First-principles data

Q: What does GGA-PBEsol give for a film, in (010) orientation, of InSn5 intermetallic (film thickness ca. 14 Å, Miller indices {110} in the underlying tetragonal lattice, Pb substitution at the outermost Sn positions)?
A: The DOS near EF (about ±0.2 eV) is 0.502 states/eV per atom.

Task: estimate the GGA-PBEsol result for the (101) surface of CaLa2Pt2 (P4/mbm) (14.4 Å film).
Answer: DOS near EF (about ±0.2 eV) 0.889 states/eV per atom

Q: What does r2SCAN+SOC give for the (110) surface of niobium telluride Nb5Te4 (#87) (film thickness 14.5 Å)?
A: The DOS near EF (about ±0.2 eV) is 0.510 states/eV per atom.

Task: estimate the r²SCAN result for tetraberyllium boride (Be4B) (#129).
Answer: DOS near EF (about ±0.2 eV) 0.083 states/eV per atom

Task: estimate the HSE result for the (100) surface of HfAu5 intermetallic (#12) (film thickness 17.6 Å) (remark: doubtful).
Answer: DOS near EF (about ±0.2 eV) 0.329 states/eV per atom

Q: What does HSE give for the (110) surface of titanium selenide Ti3Se4 (#12) (film thickness 10.0 Å)?
A: The DOS near EF (about ±0.2 eV) is 0.286 states/eV per atom.

Task: estimate the HSE result for Co6Cu (C2/m).
Answer: DOS near EF (about ±0.2 eV) 0.277 states/eV per atom, spin polarization ratio near the Fermi energy -23.93 % and highest spin magnetic moment among all atomic sites 2.097 μ_B

Q: What does HSE give for FePtCu2 intermetallic (#119)?
A: The DOS near EF (about ±0.2 eV) is 0.208 states/eV per atom, the spin polarization ratio near the Fermi energy is -5.16 % and the highest spin magnetic moment among all atomic sites is 3.486 μ_B.

Q: What does vdW-DF3-opt2 give for BaBi3 intermetallic (#221)?
A: The DOS near EF (about ±0.2 eV) is 0.588 states/eV per atom.

Q: What does r²SCAN give for a film, in (110) orientation, of BaSr2Zn intermetallic (ca. 8 Å thick, in the ordered crystal's own setting, outermost Ba sites occupied by K)?
A: The DOS near EF (about ±0.2 eV) is 1.078 states/eV per atom.

Task: estimate the r2SCAN+D3(BJ)-ATM result for a 2D sheet of niobium tungsten tin sulfide NbWSnS6 (#8) (2 monolayers).
Answer: DOS near EF (about ±0.2 eV) 0.351 states/eV per atom

Q: What does SG4 give for a (11-20) film of Zr2InN (about 10 Å thick (on the ordered crystal's own axes))?
A: The DOS near EF (about ±0.2 eV) is 0.437 states/eV per atom.